formula, space group, method, remark, result
Zr4IrGa, P4/mcc, AM05, -, density of states within about 0.4 eV of the Fermi energy 1.223 states/eV per atom
Zr₂CrWTa₄C₈, "P1̄, #2", PBEsol, doubtful: it relaxed to a cell whose proportions differ from the given one's by over 8%, density of states within about 0.4 eV of the Fermi energy 0.350 states/eV per atom; spin polarization near the Fermi level 1.68 %; Γ-point frequency of the computational cell's topmost phonon branch 710.5 cm^-1; maximum atom-resolved spin moment 1.750 μB; ZrCrTa₂C₄–ZrWTa₂C₄ mixing energy (C2/m endmembers as reference) -4.244 meV atom⁻¹